DFT results

Calculations on N on O's site next to W on Hf's site in HfZrO4 (Pc) (polar orthorhombic phase, Hf and Zr in alternate (001) planes, charge 0, spin 1/2, on the O site with 2 Hf and 1 Zr at a mean 2.11 Å, about C1 symmetry, nucleus: Zr with 7 O at 2.04 to 2.28 Å, 3.4 Å from the atom with the most spin) with HSE06 (remark: hardly checked against measurements for such a metal; the isotropic part is numerically unsure by about 3 MHz; the isotropic part lacks core polarization) yield a smallest-magnitude principal value of the ⁹¹Zr hyperfine tensor of -15.4 MHz, a zirconium-91 principal hyperfine coupling (intermediate in magnitude) of -16.4 MHz and a ⁹¹Zr principal hyperfine coupling constant of largest magnitude of -18.5 MHz.
With rev-vdW-DF2, we obtain for diffusion of subsurface Cl toward the Cu(100) surface (1.7 Cl atoms/nm², from its most stable site 2.15 to 4.3 Å deep to that on the surface) (remark: not checked against measurements; metastable, as a structure with a displaced host atom lies over 1 eV lower; a lower route may have been missed; the saddle leads to a state with a displaced host atom) an overall classical barrier height (ZPE excluded) of 0.09 eV, a zero-point energy (ZPE) contribution to the activation barrier of -0.01 eV and a preexponential factor A at 300 °C of 5.1e+12 s⁻¹.
With r²SCAN, we obtain for the vacancy-Mg pair (V_O–Mg_Al) in rhombohedral perovskite lanthanum aluminum oxide (in its lowest form at each charge) (remark: rough, as the host's stress is far from linear; not checked against measurements) a min eig(P_ij), elastic dipole tensor, q = -1, E_F − E_VBM = 0 (positive for expansion) of 1.7 eV, a middle principal elastic dipole moment at charge -1, Fermi level at VBM (sign convention: positive expands the crystal) of 8.0 eV and a largest eigenvalue of the defect force-dipole tensor at charge -1, with the Fermi level at the valence band edge (positive when the defect expands the lattice) of 8.3 eV.
Calculations on an O atom (bonded to 2 In and 1 Ga; 2.99 Å from the defect) at an O vacancy holding one H (charge -1; as H on metal; the missing O was bonded to 3 In and 1 Ga; nearest metals In at 2.1 Å, In at 2.2 Å, Ga at 2.5 Å, In at 2.7 Å and In at 3.6 Å) in amorphous In-Ga oxide (In:Ga = 3:1) with LAK on r²SCAN geometries (remark: such values missed their lab check; a learned potential made the glass; it may ionize in a larger cell; metals trap two of the electrons, and in HSE06 such forms are almost never as stable as charge +1) yield a C_Q(¹⁷O) of 5.24 MHz.
Calculations on w-GaN:In with In at 16.7% of cation sites ((0001) film at -2% biaxial strain, one quasi-random Ga40In8N48 cell, uniform polarization reversal through the layered hexagonal structure) with r²SCAN (remark: not checked against measurements) yield a ferroelectric switching barrier of 621.3 meV per formula unit, an energy of the switched state relative to the initial state, with the dopant sites unchanged of 0.2 meV per formula unit and a c-axis spontaneous polarization, half the polarization change on switching of 136.4 μC cm⁻².
Calculations on Rh substituting for Si in 4H-silicon carbide (4H polytype, charge -1, spin 1, on the hexagonal site of Si, about Cs symmetry, nucleus: Si with 4 C at 1.85 to 1.89 Å, 3.08 Å from the atom with the most spin, mean of 2 alike) with DD-PBE0 on HSE06 geometries (remark: the ground state is unsure; the isotropic part lacks core polarization) yield a ²⁹Si Fermi contact term of -8.75 MHz and a silicon-29 dipolar hyperfine coupling constant (A∥ − A_iso)/2 of -0.43 MHz.
Calculations on Pt(CH3)3Cp adsorbed on Si-terminated PtSi(011) (axes b < a < c) precovered with 3.8 N(CH3)2 per nm² (1.58 nm² cell) with rev-vdW-DF2 (remark: this method missed its lab check on clean surfaces) yield a formation energy (against Pt(CH3)3Cp(g)) of -0.51 eV.
Calculations on SiH₃Cl/Si-covered δ-Ni₂Si(100) (b < a < c, Ni-terminated, 13.4 Si/nm²) (1.05 nm² cell) with rev-vdW-DF2 yield a q_Bader(ads) of -0.03 e, an adsorption-induced work function change of -0.28 eV and a harmonic ν_max of the adsorbate of 2198 cm⁻¹.
With r²SCAN, we obtain for monoclinic β-Ga₂O₃ (C2/m) with 1.11% of the O atoms replaced by Se (6.3×10²⁰ cm⁻³) (periodic array of neutral dopants, site beside 3 Ga (1 of them tetrahedral), at the undoped r2SCAN lattice, site symmetry m) (remark: not checked against measurements) an average bond length around Se of 2.325 angstrom, a shortest Se nearest-neighbor distance of 2.274 angstrom, a largest distance from Se to a nearest neighbor of 2.350 angstrom, an off-centre displacement of selenium of 0.48 angstrom and a mean radius R_1 of the replaced atom's first coordination shell in the dopant-free host of 1.909 angstrom.
Calculations on Sr,Nb-codoped polar orthorhombic ZrO₂ (Pca2₁) with 6.25% Sr and 12.5% Nb on the cation sites (stress-free, one quasi-random Zr26Nb4Sr2O64 cell) with HSE06 (remark: not checked against measurements) yield an a-axis lattice constant of 5.295 angstrom, a lattice constant b of 5.068 angstrom and a lattice parameter c of 5.120 angstrom.
Calculations on the adsorbed product of the step O-H* + O-Hf(NMe2)3* → (O)2Hf(NMe2)2* + HNMe2 (earlier: Hf(NMe2)4 binds at O-H and loses NMe2 as HNMe2) on amorphous Ta₂O₅ with 4.7 OH groups/nm² (coverage 0.79 per nm²) with r²SCAN on r²SCAN+rVV10 geometries (remark: one small patch, and a learned potential made the glass; the surface is metastable, as it has a lower form; the product may have lower forms) yield a ΔE_vac (adsorbate-covered minus adsorbate-free surface) of -0.30 eV.
With r²SCAN on HSE06 geometries, we obtain for Rh substituting for Hf in monoclinic hafnium dioxide (charge -2, spin 1/2, about C1 symmetry, nucleus: O with 3 Hf at 2.10 to 2.21 Å and 1 Rh at 2.18 Å, 2.18 Å from the atom with the most spin) an eQV_zz/h at the ¹⁷O nucleus of -2.40 MHz and a spin density integrated over the atom's Voronoi cell of 0.011 electrons.
Calculations on the band of the rock of CH3 bonded to Ru and Si (the 2nd highest in wavenumber of 3 such; one mode per cell) at the reacting site before the step Cl* + SiMe3* → SiMe3Cl (earlier: SiMe3Cl dissociates at its bond to Cl) on clean Ru(0001) surface (1.0 nm² cell) with r²SCAN+rVV10 (remark: not checked against measurements) yield an IR intensity per cell from the dynamic dipole normal to the surface of 0.2 km/mol.
Calculations on a Mg atom (bonded to 7 C, and to Ge of the surface) of intact adsorbed MgCp2 on clean Ge(100)-p(2×2) with buckled dimers (coverage 0.78 per nm²) with PBEsol ΔSCF on r²SCAN+rVV10 geometries (remark: not checked against measurements; partly dissociated, with a bond stretched by over 18%) yield a core-level Mg 2p3/2 binding-energy shift relative to Mg bonded to 10 C in gaseous MgCp2 of -1.46 eV.
With RPBE//rev-vdW-DF2, we obtain for the reaction TiCp2* → Ti(cyclo[CCHCHCHCH])(Cp)* + H* on Si/Ti-terminated Ti5Si3(0001) (remark: the program warned about an electronic state) an activation barrier relative to the adsorbed reactant of 0.55 eV.
With ωB97M-V/SMD//B3LYP-D4 with 12 explicit outer waters, we obtain for the formation of [Ga(C₇H₄O₃)(H₂O)₄]⁺ from [Ga(H₂O)₆]³⁺ and C₇H₄O₃²⁻ in aqueous solution with release of 2 H₂O (ligand, in any protonation state: salicylate) (remark: this method missed its lab check; the method's mean absolute error on like measurements is 2.5 log units) a log10 K_assoc at T = 25 °C of 17.5 and a standard free energy of reaction (ΔG°_r, 25 °C) of -99.8 kJ mol⁻¹.
With HSE06 on r²SCAN geometries, we obtain for an O atom (bonded to 2 Ga and 2 Zn; 2.96 Å from the defect) at interstitial H (charge +1; as a hydroxyl; nearest metals Zn at 2.3 Å, Zn at 2.4 Å, Zn at 2.5 Å, Zn at 2.6 Å and In at 2.8 Å) in amorphous In-Ga-Zn oxide (In:Ga:Zn = 1:3:6) (remark: such values missed their lab check; a learned potential made the glass; includes a lasting rearrangement of the glass) a C_Q(¹⁷O) of -2.31 MHz.
Calculations on the reaction GaCl3(THF)* + 3 H* (on O) → Ga vacancy holding 3 H + GaCl3(THF)(g) at a top Ga atom (originally bonded to 3 O) on bare (010) face of beta-phase Ga₂O₃ (1.37 nm² cell) with rev-vdW-DF2//r²SCAN+rVV10 (remark: not checked against measurements; a state may be metastable; the surface is metastable, as it has a lower form) yield a desorption energy of the etching product of 2.54 eV.
Calculations on the reaction Si-O + H2 → Si-H + H-O of one molecule with one Si-O bond in Si₃₀B₈O₇₂ model of borosilicate glass with four B for every 15 Si (at one 1.62 Å bond picked as typical, with the attacked Si bonded to 4 O, and the leaving O to 2 Si at an angle of 136° to the bond) with r²SCAN on r²SCAN+rVV10 geometries (remark: not checked against measurements; the glass is a bond-switching model) yield an initial-state energy (molecule next to the bond) referenced to the free gas and the bare glass of 0.16 eV.
With ωB97X-D3(BJ), we obtain for the transition state of the gas-phase ligand exchange B(CH3)3 + SiH3N(CH3)2 → B(CH3)2(N(CH3)2) + SiH3CH3 (singlet path) a Si-C distance (forming bond) of 2.11 angstrom and a Mayer bond order of the forming Si-C bond of 0.65.
Calculations on an O atom (bonded to 3 Ga at 1.83 to 2.05 Å) in Ga-Zn-O in the amorphous phase (Ga:Zn at. ratio 5:1) (defect-free, quenched sample 6) with HSE06 on r²SCAN geometries (remark: such values missed their lab check; a learned potential made the glass) yield a C_Q(¹⁷O) of 6.03 MHz.
With GGA-PBEsol, we obtain for adsorbed F* on the (111) facet of cobalt (Fm-3m) (unreconstructed, with the B step (close-packed, with a triangular microfacet), on the vicinal (332) surface with terraces 11.3 Å wide, one F per 7.3 Å of step, with F in the terrace's middle, in an fcc hollow, bonded to 3 Co of the terrace) (remark: converged only to about 0.04 eV) a work-function shift Δφ with respect to the clean surface of 0.09 eV.
With DD-PBE0 on HSE06 geometries, we obtain for the Ti-Na pair (Ti_Mg–Na_Mg) in magnesia (charge -1, spin 1, about C2v symmetry, nucleus: Ti with 6 O at 2.13 to 2.20 Å, part of the defect and with the most spin) (remark: transition-metal guests' couplings missed their lab check; the orbital term is left out, and may be large) a ⁴⁷Ti anisotropic hyperfine coupling b (A∥ = a + 2b) of -7.67 MHz.
With rev-vdW-DF2, we obtain for the elementary step TaBr₅* → TaBr₄* + Br* on the Al-terminated (110) surface of Al₃Ta at a preadsorbed Al coverage of 17.2 nm⁻² (1.4 nm² cell) (remark: this method missed its lab check on clean surfaces' barriers; the saddle has no imaginary mode on a rigid slab) an activation barrier relative to the adsorbed reactant of 0.20 eV, an E_TS − E(gas-phase reactant) of -1.15 eV and a coverage-induced shift of the transition-state energy from its clean-surface value, both relative to the gas phase of 1.08 eV.
With LAK on r²SCAN geometries, we obtain for an O atom (bonded to 1 In and 2 Ga; 3.66 Å from the defect) at an O vacancy (charge +2; the missing O was bonded to 3 Ga; nearest metals Ga at 1.8 Å, Ga at 2.1 Å, Ga at 2.8 Å, In at 3.1 Å and Ga at 3.5 Å) in In-Ga-O in the amorphous phase (In:Ga at. ratio 1:2) (remark: such values missed their lab check; a learned potential made the glass) a C_Q(¹⁷O) of -3.38 MHz.
With HSE06, we obtain for the N-Ca pair (N_O–Ca_Zr) in monoclinic zirconium oxide (charge +2, spin 1/2, on the O site with 3 Zr at a mean 2.09 Å, about C1 symmetry, nucleus: Ca with 6 O at 2.17 to 2.37 Å and 1 N at 2.94 Å, part of the defect, 2.94 Å from the atom with the most spin) a ⁴³Ca nuclear quadrupole coupling constant of -3.19 MHz, an EFG asymmetry parameter η of 0.57 and a spin density integrated over the atom's Voronoi cell of -0.001 electrons.
With DD-r²SCAN, we obtain for Hg on Ga's site in zinc-blende GaP (F-43m) (net spin 1 μB at charge 0 and 0 μB at charge -1) (remark: depends on the cell's size) an E(0/−) - E_VBM of 0.25 eV and an E_CBM - E(0/−) of 2.11 eV.
With r²SCAN, we obtain for interstitial Pt in cubic Y2O3 (Ia-3) (in the lowest form on its migration path) (remark: a rival form or path lies close; not checked against measurements) a min eig(P_ij), elastic dipole tensor, q = +2, E_F − E_VBM = 0 (positive for expansion) of 3.6 eV, a middle principal elastic dipole moment at charge +2, Fermi level at VBM (sign convention: positive expands the crystal) of 9.4 eV and a largest eigenvalue of the defect force-dipole tensor at charge +2, with the Fermi level at the valence band edge (positive when the defect expands the lattice) of 25.6 eV.
Calculations on La substituting for Ru in amorphous Ru₄₆W₂₈N₂₆ (mean over sites) with PBEsol on r²SCAN geometries (remark: not checked against measurements; a learned potential made the glass; some hops differ from the host atom's; only 1 site gave a value; sites were chosen for an easy hop of the host's atom) yield a binding energy to a neighboring Ru vacancy (positive = attractive) of 2.57 eV.
Calculations on an O atom (neighbours Zn at 1.84 Å (which has 3 O), Zn at 1.96 Å (4 O), Zn at 1.99 Å (3 O), Zn at 2.03 Å (4 O); 1.88 Å from the defect) at an O vacancy (charge 0; the missing O was bonded to 1 In and 4 Zn; nearest metals Zn at 1.7 Å, Zn at 1.7 Å, In at 2.3 Å, Zn at 2.3 Å and Zn at 2.4 Å) in In-Zn-O in the amorphous phase (In:Zn at. ratio 1:5) (1 eV broadening, energy scale calibrated to ZnO's measured peak) with r²SCAN with half a core hole (remark: not checked against measurements; a learned potential made the glass; it may ionize in a larger cell) yield a cross section at the 1st of 4 maxima in the O K-edge NEXAFS spectrum of 0.52 Mb, an O K-edge XAS peak cross-section (peak 2 of 4) of 0.84 Mb, an O K-edge absorption cross section at the 3rd of 4 peaks of 1.13 Mb and a σ_peak (O K-edge, peak 4 of 4) of 0.57 Mb.
With collision-limit rate theory on r²SCAN-D4//ωB97X-D3(BJ), we obtain for the gas-phase ligand exchange InCl3 + Al(N(CH3)2)3 → In(N(CH3)2)Cl2 + Al(N(CH3)2)2Cl (remark: not checked against measurements; no saddle was found, and the real rate may be far lower; the pair may be trapped as a complex) a common logarithm of an upper bound on the second-order rate coefficient in cm³ molecule⁻¹ s⁻¹ at 100 °C in the infinite-pressure limit of -9.7, a common logarithm of an upper bound on the second-order rate coefficient in cm³ molecule⁻¹ s⁻¹ at 200 °C in the infinite-pressure limit of -9.7, a common logarithm of an upper bound on the second-order rate coefficient in cm³ molecule⁻¹ s⁻¹ at 300 °C in the infinite-pressure limit of -9.6 and a common logarithm of an upper bound on the second-order rate coefficient in cm³ molecule⁻¹ s⁻¹ at 400 °C in the infinite-pressure limit of -9.6.
Calculations on As at the Σ7 symmetric tilt grain boundary of bcc Mo with boundary plane (321) and tilt axis [-111] (one solute atom per 0.93 nm²) with r²SCAN (remark: this method missed its lab check) yield an energy change on moving the solute from a substitutional site in bulk Mo to the most stable segregation site of -1.27 eV.